- Sr2Cu2PuS5 [C2/m]: r2SCAN absolute difference between majority- and minority-spin VBM energies 0.19 eV, E$_{CBM}$(opposite spin) − E$_{CBM}$ 1.49 eV
- Na4ZnFeO6 [C2]: r²SCAN+U total magnetic moment per atom 0.0 μB/atom
- Zr$_3$GaAl$_3$ [C2/m, #12]: r2SCAN Zr 4d partial density of states at the Fermi level per eV per Zr atom 0.81, Ga 4s partial density of states at the Fermi level per eV per Ga atom 0.010, Ga 4p partial density of states at the Fermi level per eV per Ga atom 0.11, Al 3p partial density of states at the Fermi level per eV per Al atom 0.14
- SrZn$_3$Sb$_3$ [P6$_3$/m, #176]: r²SCAN+rVV10 absorption cross section per particle volume (C$_{abs}$/V) for a small sphere immersed in water, 400 to 700 nm 6.6 μm²/μm³, absorption cross section per particle volume (C$_{abs}$/V) for a small sphere immersed in water, 700 to 1350 nm 8.8 μm²/μm³
- Pd6GaSn2 [P-62m]: r2SCAN Pd 4d partial density of states at the Fermi level per eV per Pd atom 0.21, Ga 4s partial density of states at the Fermi level per eV per Ga atom 0.12, Ga 4p partial density of states at the Fermi level per eV per Ga atom 0.31, Sn 5s partial density of states at the Fermi level per eV per Sn atom 0.086, Sn 5p partial density of states at the Fermi level per eV per Sn atom 0.39
- Hf2TiNi3PdAs4 [Pm]: r2SCAN number of electrons in occupied 5d states per Hf atom 3.2, DOS-weighted average of E − E$_F$ over occupied Hf 5d states -3.35 eV, number of electrons in occupied 3d states per Ti atom 3.0, DOS-weighted average of E − E$_F$ over occupied Ti 3d states -2.33 eV, number of electrons in occupied 3d states per Ni atom 8.9, DOS-weighted average of E − E$_F$ over occupied Ni 3d states -2.24 eV
- NaPbYBr$_6$ [P$\bar{3}$1c, #163]: r²SCAN+rVV10 m$_e$* in the ab plane 1.2 mₑ, effective mass of electrons along the crystallographic c axis 0.78 mₑ
- ScCuZn2 [Fm-3m]: r2SCAN Bader partial charge averaged over Sc sites 1.45 e, Bader partial charge averaged over Cu sites -0.51 e, Bader partial charge averaged over Zn sites -0.47 e
- BaZnGa$_2$Si [Imm2, #44]: r2SCAN imaginary part of the interband dielectric function at 0.5 eV 61, imaginary part of the interband dielectric function at 0.75 eV 26, imaginary part of the interband dielectric function at 1 eV 19, imaginary part of the interband dielectric function at 1.25 eV 19, imaginary part of the interband dielectric function at 1.5 eV 22, imaginary part of the interband dielectric function at 2 eV 23
- Ni7Rh [Fm-3m]: r2SCAN intraband plasma frequency 6.17 eV, root-mean-square Fermi velocity 3.74 ×10⁵ m/s, ρλ 5.87 ×10⁻¹⁶ Ω m², transport spin polarization 18 %
- ZrNiPdZn [F$\bar{4}$3m, #216]: r2SCAN number of electrons in occupied 4d states per Zr atom 3.2, DOS-weighted average of E − E$_F$ over occupied Zr 4d states -2.74 eV, number of electrons in occupied 3d states per Ni atom 8.9, DOS-weighted average of E − E$_F$ over occupied Ni 3d states -1.88 eV, number of electrons in occupied 4d states per Pd atom 9.3, DOS-weighted average of E − E$_F$ over occupied Pd 4d states -3.89 eV
- YSc$_4$Rh$_5$ [P4/mmm, #123]: r2SCAN elastic stiffness constant C$_{11}$ 225 GPa, elastic stiffness constant C$_{12}$ 91.5 GPa, elastic stiffness constant C$_{13}$ 110 GPa, elastic stiffness constant C$_{33}$ 213 GPa, elastic stiffness constant C$_{44}$ 51.5 GPa, elastic stiffness constant C$_{66}$ 50.8 GPa
- Ag$_4$AlSn [P4/mmm, #123]: r2SCAN Bader partial charge averaged over Ag sites -0.35 e, Bader partial charge averaged over Al sites 1.31 e, Bader partial charge averaged over Sn sites 0.10 e
- KPrGeS$_4$ [P2$_1$, #4]: r²SCAN+rVV10 (remark: 4f levels left out) E_above_hull 0.0 meV per atom, ρ$_{calc}$ 3.48 g/cc
- BaYFe$_4$O$_7$ [P2$_1$, #4]: HSE06 calculated smallest direct gap 2.34 eV
- Y$_4$Fe$_4$In [C2/m, #12]: r2SCAN electronic density of states at the Fermi level N(E$_F$) 0.75 per eV per atom
- CoNiAs [Amm2]: r2SCAN elastic stiffness constant C$_{44}$ 59.9 GPa, elastic stiffness constant C$_{55}$ 42.9 GPa, elastic stiffness constant C$_{66}$ 56.4 GPa
- Bi$_6$ZnO$_7$(PO$_4$)$_2$ [C2, #5]: r2SCAN ∂E$_g$/∂p 63.6 meV/GPa, calculated V(dE_g/dV) -3.69 eV, calculated logarithmic volume derivative of the minimum direct bandgap -3.81 eV, bulk modulus 58.0 GPa
- Mn$_2$Fe$_3$Ge [I4$_1$/amd, #141]: r2SCAN L* value 82, redness (a*) 0.00, CIE 1976 b* coordinate 4, CIELAB chroma C* 4
- SrGeBi [Cmcm, #63]: r²SCAN+rVV10 maximum ρλ over the transport axes 41.7 ×10⁻¹⁶ Ω m²
- C$_{14}$H$_{16}$MnN$_2$O$_6$ [P2$_1$/c, #14]: r²SCAN+rVV10 absolute difference between majority- and minority-spin VBM energies 2.21 eV, E$_{CBM}$(opposite spin) − E$_{CBM}$ 0.13 eV
- YCr$_2$MoO$_6$ [R3, #146]: r²SCAN+U total magnetic moment per atom 0.3 μB/atom
- Co$_5$Ir [Cmmm, #65]: r2SCAN mean atomic volume 12 Å3/atom
- Cs$_4$SbBr [C2/c, #15]: r²SCAN+rVV10 mean atomic volume 51 Å3/atom
- LaPd4Cu [Cmmm]: r2SCAN Cu quadrupolar coupling magnitude 20.9 MHz, position of the highest-frequency peak in the copper NQR spectrum 11.6 MHz
- ScGa$_7$ [Fm$\bar{3}$m, #225]: r2SCAN intraband plasma frequency 7.91 eV, root-mean-square Fermi velocity 9.59 ×10⁵ m/s, ρλ 8.25 ×10⁻¹⁶ Ω m²
- Sr$_2$Ca$_3$Ga$_2$ [C2/m, #12]: r2SCAN (remark: metallic, and in good metals electrons carry most of the heat) Pugh's ductility index (B/G) 1.78, longitudinal sound velocity 3.69 km/s, shear-wave speed c$_s$ 2.09 km/s, average sound velocity 2.33 km/s, θ$_{Debye}$ 210 K, minimum lattice thermal conductivity κ$_{min}$ 0.40 W/m·K
- SrGa$_2$(SeO$_3$)$_4$ [P$\bar{1}$, #2]: r2SCAN elastic stiffness constant C$_{24}$ 11.3 GPa, elastic stiffness constant C$_{25}$ -4.6 GPa, elastic stiffness constant C$_{26}$ 1.1 GPa, elastic stiffness constant C$_{34}$ 5.2 GPa, elastic stiffness constant C$_{35}$ 4.0 GPa, elastic stiffness constant C$_{36}$ 9.5 GPa
- CoAs$_2$O$_4$ [P4$_2$/m, #84]: r²SCAN+U splitting between the top valence band and the next same-spin band 0.00 eV
- ScHfNiIr [F$\bar{4}$3m, #216]: r2SCAN formation energy from the elements -0.8 eV/atom
- Ba$_4$GdPd$_3$O$_{12}$ [C2/m, #12]: r2SCAN mean atomic volume 15 Å3/atom
- Nb$_2$SiC [P6$_3$/mmc, #194]: r2SCAN mean atomic volume 14 Å3/atom